Simulation summary

m-HfO2, titanium–fluorine complex (Ti_{Hf}–F_{i}) by DFT-r2SCAN (remark: Ti_Hf–F_i can rearrange into a lower defect; F_i can rearrange into a lower defect) => binding energy (positive if they attract) (Ti_Hf(0) + F_i(-1) → Ti_Hf–F_i(-1)) 0.17 eV, binding energy (positive if they attract) (Ti_Hf(-1) + F_i(-1) → Ti_Hf–F_i(-2)) 0.01 eV, binding energy (positive if they attract) (Ti_Hf(-2) + F_i(-1) → Ti_Hf–F_i(-3)) -0.11 eV
α-Al2O3 (R-3c), N on O's site next to a vacancy of Al by DFT-HSE06 (remark: N_O–v_Al can rearrange into a lower defect; N_O(+4) may not be converged; v_Al(+3) can rearrange into a lower defect; the host may rearrange around v_Al(+3); v_Al can rearrange into a lower defect) => binding energy (positive if they attract) (Fermi level at the valence band's top) 4.93 eV
monoclinic ZrO2 (P21/c), Ca on Zr's site next to Ta on Zr's site by DFT-r2SCAN => binding energy (positive if they attract) (Ca_Zr(-2) + Ta_Zr(+1) → Ca_Zr–Ta_Zr(-1)) 0.50 eV, binding energy (positive if they attract) (Ca_Zr(-2) + Ta_Zr(0) → Ca_Zr–Ta_Zr(-2)) 0.16 eV
monoclinic ordered Hf0.5Zr0.5O2 (Pc), gallium–silicon complex (Ga_{Hf}–Si_{Hf}), chemically ordered alloy by PBE0 => binding energy (positive if they attract) (Ga_Hf(-1) + Si_Hf(+1) → Ga_Hf–Si_Hf(0)) 0.71 eV, binding energy (positive if they attract) (Ga_Hf(-1) + Si_Hf(0) → Ga_Hf–Si_Hf(-1)) 0.59 eV
alpha-quartz SiO2, boron–hydrogen complex (B_{Si}–H_{i}) by DFT-HSE06 => binding energy (positive if they attract) (Fermi level at the valence band's top) 0.23 eV, binding energy (positive if they attract) (Fermi level at mid-gap) 2.28 eV, binding energy (positive if they attract) (between neutral defects) 5.96 eV
β-Ga2O3 (C2/m), C on O's site next to In on Ga's site by DFT-HSE06 (remark: the host may rearrange around C_O–In_Ga(+2); the host may rearrange around C_O(+2)) => binding energy (positive if they attract) (C_O(+2) + In_Ga(0) → C_O–In_Ga(+2)) -0.09 eV